Calculated properties

| Compound | Case | Functional | Remark | Result |
|---|---|---|---|---|
| dehydrated a-SiO$_2$ (strained, exposed Si sites, 1.4 free OH nm⁻²) | surface O atom (bonded to 2 Si, and to Al of the adsorbate; 0.8 Å below the adsorbate-free surface's top heavy atom) beside reacted AlCl3 (split into AlCl2 (on O) and Cl (on Si)), coverage 0.69 per nm² | PBEsol ΔSCF on r²SCAN+rVV10 geometries | its lab check passed, but had no case like this; one small patch, and a learned potential made the glass; the surface is metastable, as it has a lower form; other products may be lower | O 1s BE (vs. E$_{vac}$ of the adsorbate-free surface, one-point calibration to experiment) 539.15 eV; O 1s binding energy shift relative to the substrate peak 0.97 eV |
| amorphous Al$_2$O$_3$ with a surface fluorine density of 7.2 nm⁻² | O atom (bonded to H and C; donating an H bond to F) of intact adsorbed acetylacetone (enol), coverage 0.90 per nm² | PBEsol ΔSCF on r²SCAN+rVV10 geometries | its lab check passed, but had no case like this; one small patch, and a learned potential made the glass; the surface is metastable, as it has a lower form | O 1s BE (vs. E$_{vac}$ of the adsorbate-free surface, one-point calibration to experiment) 539.77 eV; O 1s binding energy shift relative to the substrate peak 2.03 eV |
| bare monoclinic HfO2(-111) | O atom (bonded to C, and to Hf of the surface; one of 2 alike) of intact adsorbed CO2, coverage 0.76 per nm² | r²SCAN ΔSCF on r²SCAN+rVV10 geometries | its lab check passed, but had no case like this | O 1s BE (vs. E$_{vac}$ of the adsorbate-free surface, one-point calibration to experiment) 536.73 eV; O 1s binding energy shift relative to the substrate peak 1.24 eV; O 1s initial-state shift vs. the substrate line 0.17 eV; final-state relaxation term in BE(O 1s) − BE(substrate O 1s) 1.07 eV |